DFT results

DFT (PBEsol) predicts that the (100) surface of MgNiO3 (Pnma) (5.1 Å film) has a surface formation energy of 1.2 J/m2.
DFT (PBEsol) predicts that a (100) film of Ti5Sn (about 8 Å thick, with Nb for the outermost Ti) has a WF of 4.5 eV.